First-principles data

formula & symmetry & theory & result \\
\hline
Cs₂MgF₄ (cesium magnesium fluoride) & I4/mmm, no. 139 & r2SCAN & magnetic moment per atom 0.0 μB/atom \\
BiInTe (bismuth indium telluride) & Pnma, no. 62 & HSE06, with r²SCAN's spin-orbit correction & computed cell absorber Eg 0.46 eV \\